Formula	Symmetry	Case	Method	Theoretical largest gap near E_F [eV]	Theoretical electronic gap between occupied and empty levels [eV]
rhombohedral RbLaTl2I6	No. 146	-	ωB97X	8.141	8.141
hexagonal FrYO2	No. 194	neutral native oxygen interstitial (O_i), 32 atoms per supercell	DFT-r2SCAN	2.202	0.856
orthorhombic SrGa2B2O7	No. 63	neutral native gallium interstitial (Ga_i), 48 atoms per supercell	MS1	2.004	0.811
rhombohedral ordered AlP0.4Sb0.6	No. 160	-	r2SCAN+D3(BJ)-ATM	0.800	0.800
monoclinic ScTaS4	No. 10	-	HSE06+D3(BJ)	0.694	0.694
trigonal KGeVCl6	No. 149	neutral native chlorine interstitial (Cl_i), 27 atoms per supercell	DFT-r2SCAN	0.923	0.311
orthorhombic In2Ga2P3As	No. 38	-	MN12-SX	1.109	1.109
Cd2P2O7	P-1	-	vdW-DF3-opt2	2.834	2.834